formula	space group	case	functional	computed band gap Eg [eV]
Cd2SrF6	P-31m	-	LDA	3.91
SnPtRhMn	F-43m	-	HSE06	0.00
InHgSbSe	R3m	-	LDA	0.00
AgFr2AsCl6	Fm-3m	under biaxial strain of +2.4% in the (001) plane	DD-RSH-CAM	2.97
TaTi2SiC4	P3m1	-2.4% uniaxial strain along [0001]	revTPSS	0.00
KHTe	P2_1/m	-	HSE06	3.38
OsTaLiSi	F-43m	-	WC	0.40
MgPt2Co	C2/m	-	HSE06	0.00
CaSnO2S	P4mm	-	HSE06	1.83
BiVBaO6	P312	-	evGW0@PBEsol	2.54
Sn2GeSi	P-4m2	-1.5% biaxial strain in the (001) plane	TASK	0.52
ScNi2Ge2	I4/mmm	-	HSE12s+SOC	0.00